* HfPtSe2Te2 (P2/m): PBE+SOC (remark: doubtful: it includes the strain energy of another functional's geometry) energy of formation -0.58 eV per atom
* Y2InGaO6 (P-6m2): GGA-PBE (remark: doubtful: it includes the strain energy of another functional's geometry) energy of formation -2.64 eV per atom
* Ba3RuTi2O9 (P4/mmm): LAK (remark: doubtful: it includes the strain energy of another functional's geometry) energy of formation -3.03 eV per atom
* Sn2GeC (Cm): GGA-PBEsol energy of formation 0.74 eV per atom
* HgCdSeTe (R3m): GGA-PBE energy of formation -0.36 eV per atom
* BaZrPCl (R3m): GGA-PBE (remark: doubtful: it includes the strain energy of another functional's geometry) energy of formation -1.28 eV per atom
* Fe2AsSb (Amm2): PET-OMat-S (machine-learned potential) energy of formation -0.04 eV per atom
* Cs2ScInF6 (Fm-3m): PET-MAD-S 1.6 (machine-learned potential) energy of formation -3.33 eV per atom
* Ti2PtPdSi4 (Pm): WC energy of formation -0.53 eV per atom
* SrCaRu2O6 (Imm2): GGA-PBEsol energy of formation -1.89 eV per atom
* 6H-SiC (P63mc), started as P63mc (form 1): rev-vdW-DF2 energy of formation -0.29 eV per atom [expt.: formation enthalpy = -65.2 kJ/mol (6H, 298 K)]
* HfNbO4 (P21): GGA-PBE energy of formation -3.00 eV per atom
* O1-NiO2 (P-3m1): PBE+D3(BJ) energy of formation -0.69 eV per atom
* InAu2Sb2 (I4/mmm): r2SCAN+SOC (remark: doubtful: it includes the strain energy of another functional's geometry) energy of formation 0.11 eV per atom
* CdBi4Te7 (P-3m1): rev-vdW-DF2 energy of formation -0.24 eV per atom
* InGa4Sb5 (Cm): GGA-PBEsol energy of formation -0.11 eV per atom
* Ag2CuSn (Pm): GGA-PBE (remark: doubtful: it includes the strain energy of another functional's geometry) energy of formation 0.06 eV per atom
* MnFePtNi (P4mm): PET-OMat-S (machine-learned potential) energy of formation -0.14 eV per atom
* β-quartz GeO2: GGA-PBEsol energy of formation -1.63 eV per atom [expt.: GeO2 (phase not stated): formation enthalpy = -551 kJ/mol (298 K)]
* Sn2GeSi2 (Imm2): r²SCAN energy of formation 0.14 eV per atom
* In2Te3 (I41/amd): PBE+D3(BJ) energy of formation -0.15 eV per atom [expt.: In2Te3 (ZnS type, F-43m): formation enthalpy = -199 kJ/mol (298 K)]
* B2NP (Amm2): rVV10 energy of formation -0.26 eV per atom
* TiReS2Te2 (P-6m2): MS2 (remark: doubtful: it includes the strain energy of another functional's geometry) energy of formation -0.56 eV per atom
* CoTaSi2 (Pmmm): GGA-PBE energy of formation -0.21 eV per atom
* rocksalt LiCl: r²SCAN energy of formation -2.08 eV per atom [expt.: formation enthalpy = -405 kJ/mol (298 K)]
* Hf2Zr3NbN6 (P3m1): PET-OMAD-S (machine-learned potential) energy of formation -1.83 eV per atom
* Ag2SeS (R-3m): GGA-PBEsol energy of formation -0.01 eV per atom
* Pt3Cd3Ge2 (Pmm2): GGA-PBEsol energy of formation -0.10 eV per atom
* Mg6CdZnO8 (C2/m): GGA-PBE energy of formation -2.30 eV per atom
* Si8C5Ge3 (Cm): GGA-PBEsol energy of formation 0.20 eV per atom
* TiMoS4 (P-6m2): DFT-LDA energy of formation -1.24 eV per atom
* CsCl-type TiZn, initial space group: Pmma: MACE-MPA-0 (machine-learned potential) energy of formation -0.19 eV per atom